DFT results

Crystal & Symmetry & Case & Method & Remark & Result \\
\hline
monoclinic sodium cadmium germanide Na$_{6}$CdGe$_{2}$(010) & C2/m, no. 12 & 5.2 Å thick film & PET-OMat-S (machine-learned potential) & - & surface energy 0.26 J/m² \\
rhombohedral intermetallic NbNi$_{3}$(0001) & R-3m, no. 166 & 12.8 Å thick film & HSE12 & - & density of states within about 0.2 eV of the Fermi level 0.272 states/eV per atom \\
hexagonal intermetallic Au$_{3}$Ag$_{2}$In$_{3}$ & P6$_{3}$/mcm, no. 193 & - & SOGGA & - & density of states within about 0.4 eV of the Fermi level 0.279 states/eV per atom \\
tetragonal GdCuOSe(100) & P4/nmm, no. 129 & 7.8 Å thick film & SevenNet-0 (machine-learned potential) & - & surface energy 0.76 J/m² \\
tetragonal Cd$_{2}$GeSe$_{4}$(101) & I-42m, no. 121 & 10.5 Å thick film & HISS & - & electron affinity 3.84 eV \\
rhombohedral titanium silicide Ti$_{5}$Si(10-10) & R32, no. 155 & 5.7 Å thick film & HSE06 hybrid DFT & doubtful: it includes the strain energy of another functional's geometry & surface energy 2.27 J/m² \\
cubic intermetallic HfTiMn$_{4}$ & F-43m, no. 216 & neutral Hf antisite on the Ti site, 24-atom supercell & optB88-vdW & - & density of states within about 0.4 eV of the Fermi level 1.257 states/eV per atom; spin polarisation near the Fermi level 24.63 %; net spin moment of the cell 10.83 μB; largest spin moment on one atom 0.797 μB \\
Ruddlesden–Popper Sr$_{3}$Ti$_{2}$O$_{7}$ & I4/mmm, no. 139 & O-site As (site 2 of 3), 1 out of 14 & GGA-PBEsol & - & net spin moment of the cell 1.002 μB; largest spin moment on one atom 0.357 μB \\
Ti5TaSb2 & P-4m2 & neutral Ta-on-Ti antisite (site 1 of 2), 32-atom cell, from the pure elements & r2SCAN meta-GGA & - & formation energy 0.52 eV \\
orthorhombic intermetallic SrPdAuSn$_{2}$ & Cmme, no. 67 & - & GGA-PBEsol & - & density of states within about 0.4 eV of the Fermi level 0.424 states/eV per atom \\
Na2HfI6 & R-3 & sheet, 1 layer & DFT-LDA & - & ionization potential 6.71 eV \\
Hf15Te10Br2 & Cm & middle pair & HSE06 hybrid DFT & - & density of states within about 0.4 eV of the Fermi level 0.412 states/eV per atom \\
hexagonal lithium arsenide (Li$_{3}$As) & P6$_{3}$/mmc, no. 194 & neutral native Li interstitial, 24-atom supercell & r2SCAN meta-GGA & - & largest shift of a host atom 0.539 Å \\
monoclinic Cd$_{8}$S$_{2}$Se$_{5}$Te & Cm, no. 8 & neutral Te antisite on the Se site (site 5 of 5), 32-atom supercell, elemental reference states & GGA-PBEsol & - & formation energy 0.51 eV \\
cubic intermetallic Li$_{2}$MgIn & Fm-3m, no. 225 & Li-site Cu, 1 out of 16 & HSE06 hybrid DFT & - & density of states within about 0.4 eV of the Fermi level 0.246 states/eV per atom \\
Pd4In3Al & P4/mmm & (110) surface, 8.9 Å film & r2SCAN meta-GGA & - & mean distance to the nearest neighbour 2.686 Å; distance between the film's outermost nuclei 7.127 Å; shortest distance between two atoms 2.503 Å \\